{"compound": "splitting of cyclo[CH(SiI)CHCHCHCH] into cyclo[CH(Si)CHCHCHCH] and atomic iodine on silicon-terminated tetragonal MoSi₂(112) (all species adsorbed)", "method": "RPBE//rev-vdW-DF2", "remark": "close to its periodic image, so may depend on the cell's size; the saddle is mainly another motion than the bond's breaking", "activation barrier from the adsorbed reactant [eV]": 0.57}
{"compound": "reaction Rh(acac)(cod)* → Rh(cyclo[CH2CH2CHCHCH2CHCHCH])(acac)* + H* on Rh(111) precovered with 5.1 H per nm²", "system": "1.57 nm² cell, acac: acetylacetonate, cod: 1,5-cyclooctadiene", "method": "rev-vdW-DF2", "remark": "this method missed its lab check on clean surfaces' barriers", "activation barrier from the adsorbed reactant [eV]": 0.86}